Simulation summary

## hexagonal La2O3 (P-3m1), N on O's site next to Zr on La's site, charge +1, spin 1/2, on the O site with 6 La at a mean 2.73 Å, about C1 symmetry, nucleus: La with 6 O at 2.36 to 2.76 Å and 1 N at 2.81 Å, 2.81 Å from the atom with the most spin
hybrid DFT (HSE06) results
remark: this charge is never the stable one; the isotropic part lacks core polarization
principal ¹³⁹La hyperfine value (smallest in size): 3.69 MHz
principal ¹³⁹La hyperfine value (middle in size): 4.33 MHz
principal ¹³⁹La hyperfine value (largest in size): 46.0 MHz